Calculated properties

crystal	symmetry	case	functional	remark	result
the reaction CCHCH2CHCCH2CH2CO* + O* → CCHCH2CHCCHCH2CO* + OH* on Pt(111)	-	-	RPBE//rev-vdW-DF2	not checked against measurements	reaction energy E$_{rxn}$, non-interacting separate adsorbates 0.05 eV
the reaction SiCl2* → SiCl* + Cl* on Si-terminated Mo3Si(110) precovered with 11.8 O per nm²	-	1.35 nm² cell	rev-vdW-DF2	this method missed its lab check on clean surfaces' barriers; the surface itself rearranges; the layer rearranges into a higher form than its reference, and a lower one may exist; the layer has a lower arrangement that the search missed; the saddle has no imaginary mode on a rigid slab	energy barrier for the surface reaction from the adsorbed initial state 0.46 eV
Hf–O rupture in Hf(OH)$_3$–OTi(OH)$_3$ by H$_3$O⁺-accompanied HF in aqueous medium (cluster model, doped or mixed HfO$_2$)	-	3 further explicit waters, etchant at 1 mol/L, its parts already together, an alternative to the lowest path found, a path on which the metal first binds the new group	ωB97M-V/SMD//B3LYP-D4	this method missed its lab check; the metal has fewer neighbors than in many solids, so may react far more easily than its film; the metal may hold too few waters; ωB97M-V's barriers on metals are below measured ones; forms with a further bridge, which can be much lower, were left out	ΔG‡ at 25 °C (maximum rise in G from the reactants or any prior minimum) 74.2 kJ mol⁻¹
the transition state of the gas-phase abstraction Ru(acac)3 + CH3 → Ru(CH3C(O)CHC(CH2)O)(acac)2 + CH4	-	triplet path; acac: acetylacetonate	ωB97X-D3(BJ)	-	r_C–H (breaking bond) 1.29 Å; breaking-bond C-H MBO 0.56; C···H separation in the nascent bond 1.41 Å; MBO(C···H) for the bond being formed 0.49
diamond-cubic Ge	-	N–C complex (N$_{Ge}$–C$_{Ge}$), at the measured lattice, charge 0, C3v symmetry, local vibrational mode: the 3rd highest of 3	r2SCAN meta-GGA	the cell may be too small	ν$_{harm}$ 325 cm⁻¹; harmonic vibrational frequency (64-site supercell, single k-point) 328 cm⁻¹; harmonic LVM frequency (defect carbon as ¹³C instead of ¹²C) 315 cm⁻¹; harmonic LVM frequency (defect nitrogen as ¹⁵N instead of ¹⁴N) 325 cm⁻¹
niobium cluster of 3 atoms on Ru(0001) precovered with a complete H layer in fcc threefold hollows	-	lowest form found, unreacted with the surface	DFT (PBEsol)	the same calculation in r2SCAN+rVV10 missed its lab check; rests on an intact structure that is metastable against reacting with the surface	E$_b$/n relative to isolated adatoms (positive = attractive) 0.00 eV; single-atom removal energy, referenced to an isolated adatom on the surface 0.42 eV; excess energy per atom relative to the bulk metal 1.60 eV
TiN	Fm-3m	dissolved V, rich limits set by the pure elements or spontaneous vacancies, ignoring other compounds	RPBE on r²SCAN geometries	not checked against measurements	activation energy for interstitial diffusion at equilibrium under Ti-rich conditions, referenced to the most stable site 7.50 eV; activation energy for interstitial diffusion at equilibrium under N-rich conditions, referenced to the most stable site 9.27 eV
clean Si(001)-2×1, strained by −1.5% in its plane	-	reaction Ga (adatom) + Si (top layer) → Ga (top layer) + Si (adatom) (an adatom's exchange into the top layer), 2.29 nm² cell	r²SCAN+rVV10	not checked against measurements	ΔE$_{rxn}$ 0.59 eV
iridium interstitial in amorphous La$_2$O$_3$	-	Fermi level at mid-gap	DD-PBE0 on r²SCAN geometries	not checked against measurements; a learned potential made the glass	energetically favoured charge state 2 e
4H-SiC	-	Mg–B complex (Mg$_{Si}$–B$_{C}$), on the quasi-cubic site of C and the quasi-cubic site of Si, net spin 2 μB at charge +1 and 1 μB at charge 0, in a metastable form at charge 0	HSE06 + one-dimensional multiphonon theory	one charge is never the lowest (negative U); from an extrapolated curve; other routes probably dominate; such values missed their lab check badly, and real capture can be far faster	direct MPE electron capture cross section at 300 K (initial charge +1) 1.8e-16 cm²; direct MPE electron capture cross section at 150 K (initial charge +1) 2.6e-16 cm²; direct MPE electron capture cross section at 450 K (initial charge +1) 1.8e-16 cm²; nonradiative electron capture coefficient at 300 K, direct multiphonon emission, for a center initially in charge state +1 3.5e-09 cm³/s; E$_σ$ for electron capture near 300 K, initial charge state q = +1 -0.01 eV
pristine Ir(111)	-	ordered monolayer of the amine C12H27N (R-NH2 → RNH2*, R = dodecyl), 3.93 molecules per nm², 1 per cell	rev-vdW-DF2	not checked against measurements; a thicker slab probably binds a little more strongly	SAM formation energy per molecule vs the unfunctionalized surface and gas-phase precursor (negative if exothermic) -2.14 eV; grafting energy per unit area from the vapour onto the ungrafted surface (negative = favourable) -8.4 eV/nm²
interstitial O$_2$ in a-InGaZnO with In:Ga:Zn = 3:1:2	-	at a site beside a void where it rests at charge 0 as a triplet O2 molecule, with O bonded to Zn at 2.27 Å, and O bonded to Zn at 2.13 Å, Fermi level at the conduction band minimum, against O2 gas	r2SCAN meta-GGA	a learned potential made the glass; not checked against measurements, and a related check on crystals missed; without dispersion; one site in one model; includes a lasting rearrangement of the glass	formation energy in charge state -1 0.20 eV
the transition state of the gas-phase abstraction Cu(P(CH3)3)(acac) + NH2 → Cu(CH3C(O)CHC(CH2)O)(P(CH3)3) + NH3	-	doublet path; acac: acetylacetonate	ωB97X-D3(BJ)	-	imaginary frequency ν‡ (absolute value) 1770 cm⁻¹; Hirshfeld fragment charge (first reactant) 0.04 e; summed atomic spin populations Σρ_spin of the reactant 1 fragment 0.44
BN	F-43m	interstitial B, net spin 0 μB at charge +3 and 1 μB at charge +2	DD-r²SCAN	one charge is never the lowest (negative U)	(+3/+2) triple donor level above the valence band 3.43 eV; (+3/+2) triple donor level below the conduction band 3.25 eV
Pb-substituted SiGe (F-43m, 1.56% Pb occupancy on the Si site, 3.7×10²⁰ cm⁻³)	-	ordered alloy, periodic array of neutral dopants, at the undoped r2SCAN lattice, no spin-orbit coupling	TASK on r²SCAN geometries	not checked against measurements	Ω$_{cell}$ × rms electron–dopant matrix element M$_{kk}$′ for k and k′ 0.57 Å⁻¹ apart at 0.04 eV from the band edge 57 eV Å³
orthorhombic (Pca2_1) Hf$_{0.5}$Zr$_{0.5}$O$_2$(001) ferroelectric capacitor with Nb-terminated NbN(111) electrodes at zero bias	-	8 cation planes thick, ordered alloy, rock-salt NbN strained to fit the film, abrupt single-domain model, polarization counted from cubic fluorite	RPBE on r²SCAN+rVV10 geometries	the same calculation in HSE06 missed its lab check; an electrode reconstructed; a band edge may be pinned at the Fermi level; electrons in the film probably pin an interface's barrier	electron barrier height for polarization directed toward the interface 0.33 eV